First-principles data

(101) surface of α-cristobalite SiO₂ with 4.9 Q³ silanols per nm², reaction O-H* + O-SiH2(NEt2)* → (O)2SiH2* + HNEt2 (later ligand exchange; following O-H* + SiH2(NEt2)2 → O-SiH2(NEt2)* + HNEt2; the grafted Si is bonded to one O of the surface), 1.63 nm² supercell by r²SCAN+rVV10 (remark: this method missed its lab check on barriers) → activation energy E_a 0.63 eV, reverse activation energy from an intermediate 0.92 eV
Ge(111) with a full layer of H, one on each top Ge atom, etch step (*Ge)GeI3 → *GeI + GeI2(g) (GeI2 leaving; once the site has reacted with 2 HI), 1.25 nm² surface cell by r²SCAN+rVV10 (remark: this method missed its lab check on barriers; the saddle may be that of another motion) → barrier height 0.65 eV, E_a,rev (from an intermediate) 0.48 eV, overall activation barrier including product desorption (maximum energy increase from any state to a subsequent one) 0.84 eV
Si(100)-(2×1), with one Br on each dimer atom, etch step (*Si)2SiBr2 + Br2(g) → (*Si)SiBr3 + *SiBr (Br2 breaking the Si-Si back bond; once the site has reacted with 1 Br2), 1.18 nm² cell by rev-vdW-DF2//r²SCAN+rVV10 (remark: r2SCAN+rVV10 missed its lab check on barriers; a higher saddle may lie on the way; a lower path may exist; includes the strain of a crowded layer; one ligand starts as a bridge to another atom; other bonds change too; the saddle covers only a later part of the step) → intrinsic barrier from the adsorbed state 1.40 eV, E_TS − E_separated reactants 1.10 eV, overall activation barrier (maximum energy increase from any state to a subsequent one) 1.40 eV
amorphous Si3N4 with 4.3 NH2 and 4.3 NH per nm², etch step (*N)3Si(NH2) + HF(g) + HF(g) → (*N)3SiF + HF(g) + NH3(g) (HF replacing NH2, with a second HF as the proton's relay), site with one Si atom initially bonded to four N atoms (1.73, 1.73, 1.79, 1.79 Å), 1.16 nm² surface cell by HSE06-D3(BJ)//r²SCAN+rVV10 (remark: r2SCAN+rVV10 missed its lab check on barriers; a higher saddle may lie on the way; its edge-sharing tetrahedra may be unusually reactive; one patch of a glass that a learned potential made; one site of one small amorphous model; the saddle covers only a later part of the step; the surface is metastable, as it has a lower form) → intrinsic barrier from the adsorbed state 0.81 eV, E_TS − E_separated reactants -0.95 eV, overall activation barrier including product desorption (maximum energy increase from any state to a subsequent one) 0.94 eV